InGaZnO4 (amorphous), In atom (bonded to 5 O; 3.81 Å from the defect) at an O vacancy (charge +2; the missing O was bonded to 1 Ga and 2 Zn; nearest metals Zn at 2.0 Å, Zn at 2.0 Å, Ga at 2.6 Å, Ga at 2.9 Å and In at 3.7 Å) by LAK on r²SCAN geometries (remark: such values missed their lab check, which had only other elements; a learned potential made the glass; includes a lasting rearrangement of the glass; the sign means little, as η is near 1) → ¹¹⁵In quadrupolar coupling constant C_Q 233 MHz
dehydrated a-SiO2 (strained, exposed Si sites, 1.4 free OH nm⁻²), C atom (bonded to H and 2 C; one of 3 alike) of intact adsorbed pyridine, surface coverage 0.69 nm⁻² by r²SCAN ΔSCF on r²SCAN+rVV10 geometries (remark: its lab check passed, but had no case like this; one small patch, and a learned potential made the glass; the surface is metastable, as it has a lower form; less sure, as electrons probably drifted into a level that the hole pulls down) → C 1s XPS binding energy referred to the vacuum level of the surface before adsorption and calibrated to a single measured peak 291.99 eV
bare, unpassivated (-111) surface of the monoclinic polymorph of HfO2, F atom (in C5HF6O2; bonded to C; F-C 1.34 Å; one of 3 alike) of reacted hexafluoroacetylacetone (enol) (split into C5HF6O2 (on Hf) and H (on O)), surface coverage 0.76 nm⁻² by HSE06 ΔSCF on r²SCAN+rVV10 geometries (remark: its lab check passed, but had no case like this; other products may be lower) → F 1s XPS binding energy referred to the vacuum level of the surface before adsorption and calibrated to a single measured peak 693.56 eV
Ru(0001) (clean surface), reaction Hhfac → C5HF6O2* + H* (by C-H scission; Hhfac = hexafluoroacetylacetone (enol)), 1.01 nm² surface unit cell by r²SCAN+rVV10 → q_Bader of the reacting C atom at the transition state -0.27 e, q_Bader of the reacting H atom at the transition state -0.02 e
H2SO4-facilitated splitting of the Si–N linkage of Si(NHSiH3)2F-NHSiH3 (a molecular model of silicon nitride) by water in aqueous media, 1 M pre-complexed etchant, +3 explicit H2O, associative route by ωB97M-V/SMD//B3LYP-D4 (remark: this method missed its lab check) → electronic energy of the fourth transition state relative to the separated reactants (2 H transfers) -62.4 kJ/mol, ΔE_elec of adduct IM4 relative to the isolated reactants -80.0 kJ/mol, relative electronic energy of adduct IM5 (separated reactants as zero) -80.5 kJ/mol, TS5 electronic energy for the Si–O scission step referenced to the reactants at infinite separation -59.8 kJ/mol, electronic energy of the sixth intermediate relative to the separated reactants (adduct) -71.5 kJ/mol, electronic energy of the seventh intermediate relative to the separated reactants (adduct) -84.6 kJ/mol
the reaction CH2CH* + O* → CH2C* + OH* on Mo(110) by harmonic transition-state theory on rev-vdW-DF2 (remark: this method missed its lab check on barriers) → log10(k_f/s⁻¹) at 200 °C, per site at unit coverages -1.7, log10(k_f/s⁻¹) at 300 °C, per site at unit coverages 0.9, log10(k_f/s⁻¹) at 400 °C, per site at unit coverages 2.8, log10 of the reverse rate constant in s⁻¹ at 300 °C, per site at unit coverages 8.7